First-principles data

With r²SCAN+rVV10, we obtain for NEt3 adsorbed on TiN(111), with a full layer of O in the places of the next N (1.08 intact molecules per nm²) (remark: not checked against measurements; an idealized termination; a bond of the surface opens) a ΔE_ads (negative means binding) of -1.28 eV.
Calculations on H₂O(ads) on CoSi(100) with Co/Si termination with RPBE//rev-vdW-DF2 (remark: the same calculation in rev-vdW-DF2 missed its lab check) yield a binding energy to the surface (negative if bound) of -0.30 eV.
Calculations on BH₂N(CH₃)₂ on Mo(110) with RPBE//rev-vdW-DF2 (remark: the same calculation in rev-vdW-DF2 missed its lab check) yield a binding energy to the surface (negative if bound) of -1.35 eV and a formation energy referenced to gas-phase BH₃, NH₃, CH₄ and H₂ of -0.63 eV.
Calculations on O2 adsorbed on bare Si0.5Ge0.5(100), with buckled dimers (p(2×2)) (coverage 0.82 per nm², intact) with ωB97M-V//r²SCAN+rVV10 (remark: the same calculation in r2SCAN+rVV10 missed its lab check; one random arrangement of the alloy; at best metastable, as a reacted form is lower in r2SCAN+rVV10) yield a ΔE_ads (negative means binding) of -2.61 eV.
With ωB97M-V//r²SCAN+rVV10, we obtain for SiMe3(OMe) adsorbed on α-cristobalite SiO2(101) with 2.4 OSiMe3 and 2.4 OH per nm² (0.61 intact molecules per nm²) (remark: not checked against measurements; distant slab atoms move, so it may depend on the cell's size; one of several forms of this termination) a ΔE_ads (negative means binding) of -0.69 eV.
With vdW-DF2, we obtain for MoOCl₄/Rh(111), clean surface (1.01 intact molecules per nm²) (remark: the same calculation in r2SCAN+rVV10 missed its lab check; at best metastable, as a reacted form is lower in r2SCAN+rVV10) a ΔE_ads (negative means binding) of -2.13 eV.
With RPBE-D3//r²SCAN+rVV10, we obtain for GeH₄/hydroxylated α-Al₂O₃(0001), bridging OH density 15.3 nm⁻² (0.73 intact molecules per nm²) (remark: not checked against measurements) a ΔE_ads (negative means binding) of -0.32 eV.
With ωB97M-V//r²SCAN+rVV10, we obtain for CO adsorbate on β-phase Si₃N₄(0001) with 6.0 F and 6.0 NH per nm² (0.67 intact molecules per nm²) (remark: not checked against measurements) a ΔE_ads (negative means binding) of -0.19 eV.